1. Mg1 Ni1 Tb1 (space group No. 63), (001) face, 7.9 Å film: GGA-PBEsol vacuum work function 3.4 eV
2. Al2 Cu1 La1 Pt4 (space group No. 12): GGA-PBEsol theoretical energy gap 0.0 eV
3. Ni12 Pt1 Sb3 (space group No. 123), Zn on the Ni site (site 5 of 5), 8.33% Zn: r²SCAN cell parameter a 3.686 Å, c 14.89 Å, average distance from the dopant site to its 12 nearest neighbors 2.666 Å, atomic volume change ΔΩ/Ω0 2.381 %
4. Al4 Ga1 La3 O12 (space group No. 8): GGA-PBEsol mean atomic volume 13 A^3/atom
5. As1 Sc1 Te1 (space group No. 129): PET-MAD-S 1.6 (machine-learned potential) lowest zone-center optical phonon frequency (negative if imaginary) 52.74 cm⁻¹
6. Hg1 S2 Zn1 (space group No. 160), (112̄0) face, 7.9 Å film: Stillinger-Weber (force field) surface energy σ 0.9 J/m²
7. As1 Ga4 N3 (space group No. 8), Pb on the Ga site (next to 3 N), 1 in 16: GGA-PBEsol mean density of states in a window of roughly ±0.4 eV centred on EF 0.092 states/eV per atom
8. Ca2 Cu4 Ge3 Pt1 (space group No. 21), Al on the Ge site (4-fold site), 1 in 9: r²SCAN cell parameter a 5.785 Å, cell parameter along the b axis 5.740 Å, c 10.34 Å, average distance from the dopant site to its 4 nearest neighbors 2.581 Å, atomic volume change ΔΩ/Ω0 0.114 %
9. Hg1 S3 Te1 Zn3 (space group No. 8): RS-DDH theoretical width of the largest electronic gap close to EF 0.918 eV, theoretical energy of the lowest unoccupied state relative to the highest occupied state 0.918 eV
10. H6 N1 O4 P1 (space group No. 122), Sb on the P site, 1 in 4: PBEsol+D3(BJ) (remark: doubtful: it includes the strain energy of another functional's geometry) substitution energy 5.1 eV
11. As1 B4 P2 Sb1 (space group No. 115), neutral P self-interstitial, 32-atom cell: GGA-PBEsol theoretical energy of the lowest unoccupied state relative to the highest occupied state 0.000 eV
12. Au1 Hf1 Zn4 (space group No. 191), neutral Au on the Hf site, 36-atom cell, from the pure elements: GGA-PBEsol defect formation energy 1.3 eV